v2-sregTM predicts that yttrium-site cadmium (Cd_Y) (site 2 of 2) in YSi3 [I4/mmm] (sublattice concentration 1/8) (remark: doubtful) has an average DOS within approximately ±0.4 eV of the Fermi level of 0.366 states/eV per atom.

r²SCAN gives aluminum-site germanium (Ge_Al) (next to 6 Al, 2 Nb, 2 Ti and 2 W) in TiNbWAl5 [P4/mmm] (sublattice concentration 1/20) a lattice parameter a of 3.917 Å, a c of 8.227 Å, a mean distance between the dopant and its 12 nearest neighbours of 2.827 Å and a relative change in volume per atom of -0.084 %.

PET-OMat-S (machine-learned potential) predicts that a Tb2B2C3(100) slab [Cmmm] (film 6.6 angstroms in thickness) has a γ_surf of 1.2 J/m2.

HSE gives Mg2Zn3Se4Te [R3m] a computed widest band gap in the vicinity of the Fermi level of 1.539 eV and a computed energy of the lowest unoccupied state relative to the highest occupied state of 1.539 eV.

HSE gives a SrAu2Sn2(010) slab [P21/m] (film 4.6 angstroms in thickness) a computed Eg of 0.0 eV.

HSE gives sodium-site mercury (Hg_Na) in Na2SnF6 [P-31m] (sublattice concentration 1/6) (remark: doubtful: it includes the strain energy of another functional's geometry) a substitution energy of 5.0 eV.

HSE predicts that a neutral aluminum-site vacancy (V_Al) (site 2 of 2) in Al4TiGeO10 [Amm2] (48 atoms per supercell) has a computed widest band gap in the vicinity of the Fermi level of 2.069 eV, a computed energy of the lowest unoccupied state relative to the highest occupied state of 2.069 eV, a total spin moment per cell of 3 Bohr magnetons and a highest spin moment of any atom of 0.763 Bohr magnetons.

r²SCAN predicts that Cd substituting for Au in Au2Cu [I4/mmm] (1 in 18) has a mean distance between the dopant and its 12 nearest neighbours of 2.854 Å and a relative change in volume per atom of 0.404 %.

optB86b-vdW gives a neutral Mg vacancy (site 1 of 3) in Mg3GaAlN4 [Cc] (36-atom cell) (remark: doubtful: the moment doesn't fit the electron count, so bands are partly filled on this k-mesh) a computed widest band gap in the vicinity of the Fermi level of 2.278 eV and a computed energy of the lowest unoccupied state relative to the highest occupied state of 0.000 eV.

optB88-vdW gives a neutral arsenic-on-antimony antisite (As_Sb) in Ga6AlAs5Sb2 [I-4m2] (supercell size: 28 atoms, reference: pure elements) (remark: doubtful: it includes the strain energy of another functional's geometry) an energy of formation of -0.9 eV.

r2SCAN+rVV10 predicts that silicon-site gallium (Ga_Si) in ZnSiO3 [Ibam] (sublattice concentration 1/8) (remark: doubtful: it includes the strain energy of another functional's geometry) has a substitution energy of 5.7 eV.

GGA-PBEsol gives a Sc3RuRh2Ga3(10-10) slab [P-62m] (film 12.6 angstroms in thickness) a γ_surf of 1.8 J/m2.

HSE predicts that the (100) surface of CoNi3 [Imm2] (7.3 Å film) has a computed Eg of 0.0 eV.

r²SCAN predicts that Si2C [P2/m] has a formation energy from the elements of 0.2 eV/atom.

MACE-MPA-0 (machine-learned potential) predicts that zirconium-site vanadium in Zr2PtGa2 [P4/mbm] (sublattice concentration 1/12) has a substitution energy of 1.4 eV.

AM05 predicts that a Hf6N5(110) slab [C2/m] (film 13.7 angstroms in thickness) has a computed Eg of 0.0 eV.

r2SCAN+rVV10 gives a neutral iodine-site vacancy (V_I) (1-fold site) in K2MnI5 [I4mm] (32 atoms per supercell) a total spin moment per cell of 17 Bohr magnetons and a highest spin moment of any atom of 4.308 Bohr magnetons.

BEEF-vdW gives a neutral In vacancy (site 1 of 2) in YSc2In3N6 [P4/mmm] (48-atom cell) (remark: doubtful: the moment doesn't fit the electron count, so bands are partly filled on this k-mesh) a total spin moment per cell of 0.786 Bohr magnetons and a highest spin moment of any atom of 0.079 Bohr magnetons.

HSE gives a neutral gallium-site vacancy (V_Ga) in IrPdCuGa [F-43m] (32 atoms per supercell) an average DOS within approximately ±0.4 eV of the Fermi level of 0.396 states/eV per atom.

HSE predicts that LaPd5Ag2 [C2/m] has an average DOS within approximately ±0.4 eV of the Fermi level of 0.180 states/eV per atom.

r2SCAN+rVV10 gives Rh3NiGa2 [P4/mmm] a formation energy from the elements of -0.5 eV/atom.

PBEsol+DMFT predicts that a Zr2Ni2GeSb(110) slab [I-42d] (film 4.2 angstroms in thickness) has a largest local d moment surviving at long times in the paramagnet of 0.046 Bohr magnetons, a largest instantaneous d-electron local moment of 1.013 Bohr magnetons and a QP mass enhancement of 1.042.

r²SCAN predicts that Sc2Hf2Zr [R-3m] has a lattice parameter a of 3.200 Å, a c of 39.55 Å, a theoretical density of 7.644 g/cm³, a mean nearest-neighbour (NN) spacing of 3.152 Å and a shortest interatomic distance of 3.080 Å.

r2SCAN+rVV10 predicts that GaAl3PSb3 [R3m] has an average DOS within approximately ±0.2 eV of the Fermi level of 0.029 states/eV per atom.